First-principles data

| compound | space group | case | theory | remark | result | measured |
|---|---|---|---|---|---|---|
| Pd2Ta3 | I4/mmm, No. 139 | - | PET-OMAD-S (machine-learned potential) | without LO-TO splitting | top zone-centre optical mode 183 cm^-1 | - |
| InKP2S7 | C2, No. 5 | - | LDA | - | electron effective mass 1.02 m₀ | - |
| Cl2ILi | P6_3/mmc, No. 194 | - | GW (G₀W₀@r²SCAN) | - | calculated lowest direct bandgap 3.523 eV | - |
| Mn5Pt | P-62m, No. 189 | at the lattice parameters of Mn5Ni | HSE06 | - | D(E) averaged from about 0.2 eV below to about 0.2 eV above E_F 0.807 states/eV per atom | - |
| Cd2Pb3S3Se2 | R-3m, No. 166 | - | PET-OMat-S (machine-learned potential) | - | bulk modulus B_0 55 GPa | - |
| 1T-PtSe2 | P-3m1 | +3.38% shear strain between [1-100] and [11-20] | PBEsol | - | D(E) averaged from about 0.2 eV below to about 0.2 eV above E_F 0.231 states/eV per atom; Fermi-surface average of v_F 3.764 10⁵ m/s | - |
| PdTa3 | Pm-3n, No. 223 | - | SevenNet-0 (machine-learned potential) | - | isotropic shear modulus μ (Hill approximation) 31.04 GPa; VRH Young's modulus 88.54 GPa; C11 279.9 GPa; C12 160.0 GPa; C44 19.32 GPa; Hill-averaged Poisson ratio 0.426 | - |
| Fe6NbV | P-6m2, No. 187 | - | r2SCAN | doubtful: it relaxed to a cell whose proportions differ from the given one's by over 8% | D(E) averaged from about 0.2 eV below to about 0.2 eV above E_F 0.691 states/eV per atom; near-E_F spin polarization -63.23 %; highest spin magnetic moment among all atomic sites 2.537 μ_B | - |
| Al2Li3PdZr2 | P3m1, No. 156 | - | MACE-MPA-0 (machine-learned potential) | without LO-TO splitting | top zone-centre optical mode 472 cm^-1 | - |
| ordered MnHgS0.5Te1.5 | R3m, No. 160 | - | SevenNet-l3i5 (machine-learned potential) | not the ground state; without LO-TO splitting | top zone-centre optical mode 293 cm^-1 | - |
| F8InNa5 | R-3m, No. 166 | initial space group C2/m | HSE06+BSE | - | median photon energy of the optical transitions 11.56 eV | - |
| manganese diboride | P6/mmm, No. 191 | under uniaxial strain of +2.4% in the [0001] direction, other dimensions fixed | rVV10+SOC | - | magnetic moment 0.00 μB/atom | unstrained MnB2 (AlB2 type, P6/mmm): saturation moment per atom 0.0633 μB |
| Co3MoNb2 | R-3m, No. 166 | - | RPA@r²SCAN | - | E_f -0.06 eV per atom | - |
| O5SrV2 | Pmmn, No. 59 | - | HISS | - | calculated bandgap 4.63 eV | - |
| Cu2NiSc2 | I4/mmm, No. 139 | - | PBEsol | without LO-TO splitting | top zone-centre optical mode 274 cm^-1 | - |
| Ir2O8TiW | Cmm2, No. 35 | - | PBEsol | - | E_f -1.77 eV per atom | - |
| M-niobium pentoxide | I4/mmm, No. 139 | +2% uniaxial deformation along [110] | PBEsol | - | elastic strain energy 4.563 meV per atom; σ (uniaxial, tension positive) 4.924 GPa; hole effective mass (harmonic mean over directions) 6.830 m₀ | - |
| C12Cl8N4Se2 | C2/m, No. 12 | - | r²SCAN+D3(BJ) | - | E_f 0.26 eV per atom | - |
| MgNi5 | Cmmm, No. 65 | - | rVV10 | - | D(E) averaged from about 0.2 eV below to about 0.2 eV above E_F 1.267 states/eV per atom; near-E_F spin polarization -61.90 %; highest spin magnetic moment among all atomic sites 0.456 μ_B; MAE per atom (> 0 for easy axis) -0.002 meV per atom; magneto-crystalline anisotropy energy (MAE) per volume (positive values favour an easy axis) -0.023 MJ/m³; M_orb for the most magnetic atomic species 0.038 μ_B | - |
| magnesium hexafluorozirconate | P4/mmm, No. 123 | - | SevenNet-0 (machine-learned potential) | - | E_f -3.35 eV per atom | - |
| DyNiRu | Imma, No. 74 | - | PET-OMat-S (machine-learned potential) | - | average volume per atom 16.5 Å³/atom | - |
| Zn2SnSiO6 | R3 | - | GW (G₀W₀@PBE) | - | calculated lowest direct bandgap 3.970 eV | - |
| Ta2WMo5 | I4/mmm | - | r²SCAN+SOC | - | calculated bandgap 0.00 eV | - |
| ZrCrIr6 | P4/mmm | - | MS0 | - | D(E) averaged from about 0.2 eV below to about 0.2 eV above E_F 0.701 states/eV per atom; near-E_F spin polarization 15.81 %; highest spin magnetic moment among all atomic sites 1.916 μ_B | - |